reduced-density amorphous InGaZnO4 (ρ = 4.75 g cm⁻³), Ga atom (bonded to 4 O at 1.83 to 1.97 Å), quenched sample no. 8, free of defects / r2SCAN meta-GGA (remark: such values missed their lab check; a learned potential made the glass) / ⁷¹Ga quadrupole coupling C_Q (eQV_zz/h): 21.7 MHz / quadrupolar asymmetry: 0.76